We ran MACE-MPA-0 (machine-learned potential) on ScMnBC [P4mm, #99] and found that its lowest zone-centre optic mode frequency (negative when imaginary) is 102.4 cm-1.